Formula	Space group	Theory	Heat of formation [eV per atom]	measured
Ta₄Tc	I4/m	r²SCAN	-0.25	-
Fe3Al2Si4	Cmcm	r²SCAN	-0.25	-
CsAlF4	P-62m	r²SCAN+rVV10	-3.71	-
LiPrAs	P4/nmm	r²SCAN	-1.19	-
Ge₄Ho₃Pt₇	C2/m	r²SCAN	-1.02	-
Ag₃MgY₂	P-3m1	r²SCAN	-0.29	-
AgIn₁₄Mg	P4/mmm	r²SCAN	-0.01	-
Cu₃Te₃Y	R-3	r²SCAN	-0.61	-
AgCu₄Ti	F-43m	r²SCAN	-0.04	-
CuAl2-type BCr₂	-	r²SCAN	-0.22	-
Al₂Ho₃Ni₆	Im-3m	r²SCAN	-0.57	-
Cs₂LiMnO₄	Cmc2₁	r²SCAN+U	-1.89	-
Ta₂Te₃	C2/m	vdW-DF3-opt2	-0.34	-
Ca₃O₄Sr	C2/m	r²SCAN+U	-3.21	-
Ca₂O₄Sn	Pbam	r²SCANh	-2.73	-
Ag₂GeS₃	Cmc2₁	HSE06	-0.31	formation enthalpy = -198 kJ/mol (298 K, EMF)